Computed values

At the LDA level, Nb at the Hf position in lithium hafnate (C2/m, #12) (dopant: Nb, 16.7%) shows a unit cell dimension a of 9.305 Å, a b-axis length of 4.121 Å, a lattice parameter c of 3.145 Å, a mean dopant–neighbour distance over the 6 closest atoms of 2.033 Å and an atomic volume change ΔΩ/Ω0 of -0.580 %. At the LDA level, the (11-20) face of InGaMgO4 (R3m, #160) (thickness t = 5.1 Å) shows a theoretical energy band gap of 1.38 eV. At the rev-vdW-DF2 level, Sb at the S position (site 4 of 4) in WMo3S8 (Pmm2, #25) (on 1 of 16 sublattice sites) shows a unit cell dimension a of 3.178 Å, a b-axis length of 12.60 Å, a lattice parameter c of 5.505 Å, a mean dopant–neighbour distance over the 3 closest atoms of 2.783 Å and an atomic volume change ΔΩ/Ω0 of 2.731 %. At the SevenNet-0 (machine-learned potential) level, neutral interstitial Pd in palladium (27-atom cell, chemical potentials of the pure elements) shows a defect formation energy of 4.12 eV. At the LDA level, a sheet of beta-InSe (P63/mmc) (2 layers) shows an ionisation energy of 5.89 eV. At the PET-MAD-S 1.6 (machine-learned potential) level, Hf2SiSn (P21/m) (remark: without LO-TO splitting) shows a highest optical phonon frequency at Γ of 371 cm^-1. According to PBEsol, neutral interstitial O in CsRbO2 (Imm2, #44) (supercell size: 32 atoms) has a theoretical widest gap in the density of states around EF of 1.895 eV and a theoretical energy separation between the highest filled and lowest empty states of 1.895 eV. According to BLYP, Pb4S2SeTe (R3m, #160) (remark: doubtful) has a hole eff. mass (directional harmonic avg.) of 0.150 m₀. At the PBEsol level, the (100) surface of FeB-type HfSi (Pnma) (13.7 Å film) shows a surface energy of 2.71 J m⁻². According to r2SCAN+rVV10, Sn3PbTe4 (Pm-3m, #221) has a cell volume per atom of 32.4 Å3/atom. At the LDA level, a neutral Al vacancy in InAlB2P4 (R3m, #160) (supercell size: 32 atoms) shows a DOS within ~0.4 eV of EF of 0.204 states/eV per atom. According to r2SCAN+rVV10, SiGe3S8 (C2, #5) (remark: doubtful: it includes the strain energy of another functional's geometry) has a formation energy from the elements of -0.48 eV per atom. At the PBE+D3(BJ) level, Sn at the As position in CuAsN2 (I-42d, #122) (on 1 of 8 sublattice sites) shows a theoretical energy separation between the highest filled and lowest empty states of 0.000 eV. According to r²SCAN, Ge4Si3C (P3m1, #156) has a cell volume per atom of 18.9 Å3/atom. At the r2SCAN+D3(BJ)-ATM level, Al at the Ge position in TiGeSi (F222, #22) (on 1 of 12 sublattice sites) (remark: doubtful: it includes the strain energy of another functional's geometry) shows a ΔE_sub of 0.01 eV. At the PBE+D3(BJ) level, As at the Te position (site 1 of 4) in InGa3Te4 (P3m1, #156) (dopant: As, 6.25%) (remark: doubtful: the moment doesn't fit the electron count, so bands are partly filled on this k-mesh) shows a total spin magnetic moment of the cell of 0.512 μB and a largest single-site spin moment (m_max) of 0.030 μB. According to PBE0@PBE, a sheet of GaTeCl (Pnnm, #58) (thickness of 2 layers) has an ionisation energy of 7.33 eV. At the PBEsol level, PtCu4 (Immm, #71) shows a unit cell dimension a of 2.664 Å, a b-axis length of 3.521 Å, a lattice parameter c of 12.98 Å, a density ρ of 12.26 g/cm^3, a mean nearest-neighbour distance of 2.511 Å and a smallest interatomic separation of 2.488 Å. At the WC level, a neutral S vacancy (site 1 of 3) in Zn2SSe (Cm) (36-atom cell, from the pure elements) shows a defect formation energy of 3.87 eV. According to PBE, the (0 0 1) face of monoclinic lanthanum tantalate (thickness t = 7.6 Å) has an EA of 1.56 eV. At the PET-OMAD-S (machine-learned potential) level, PbSnSe2 (R-3m, #166) shows a cell volume per atom of 27.4 Å3/atom. According to PBE, Ge substituting for Al (site 2 of 3) in InGa2Al3N6 (P3m1) (1 in 9) (remark: doubtful) has a total spin magnetic moment of the cell of 0.123 μB and a largest single-site spin moment (m_max) of 0.008 μB. According to r²SCAN, Pb at the Al position in Ti3AlC (Pm-3m, #221) (dopant: Pb, 14.3%) has a unit cell dimension a of 4.183 Å, a mean dopant–neighbour distance over the 12 closest atoms of 3.025 Å and an atomic volume change ΔΩ/Ω0 of 0.892 %. According to PBE, a neutral P vacancy in B3 aluminium phosphide (supercell size: 32 atoms) has an average outward displacement of the defect's nearest neighbors of -0.163 Å and a largest displacement magnitude among host-lattice atoms of 0.163 Å.